Computed values

ordered BeSe0.75S0.25 in No. 215, -3% biaxial strain in the (111) plane | PBE (remark: without LO-TO splitting) | highest phonon wavenumber at q = 0 (without LO–TO splitting) 642 cm-1
HfTiS4 in R-3m | MACE-MPA-0 (machine-learned potential) | atomic volume 17.0 Å^3/atom
VCo3N in No. 221, +0.5% biaxial strain in the (001) plane | PBE | atomic volume 10.6 Å^3/atom
NbCrP in No. 62 | PBE | largest on-site spin moment 1.390 μ_B
HfSc3N4 in No. 221 | PBEsol | lowest zone-centre optic mode frequency (negative when imaginary) 200.7 cm-1
Pb2ZrSnO6 in No. 25, +0.75% uniaxial strain along [100] | PBE | strain energy 0.409 meV atom⁻¹ | uniaxial stress σ (positive in tension) 1.363 GPa
NaTlZn2F6 in No. 25 | PBEsol | formation energy -2.27 eV atom⁻¹
CoPtSi2 in Pm, at 12 GPa | LDA | atomic volume 12.3 Å^3/atom